Calculated properties

interstitial N near the interface of SiO2 on Si3N4, 1.1 Å into the amorphous SiO2 from interface 2, bonded to 1 N + 1 Si at charge +1, bonded to 3 Si at charge -3 by TASK (remark: one site in one model; includes a wider rearrangement of the stack; the defect moves or rebonds away from this site; not converged with the cell's size; an unsure charge correction; the same calculation in HSE06 missed its lab check) => (-1/-3) charge transition level above the VBM of amorphous Si$_{3}$N$_{4}$ 2.07 eV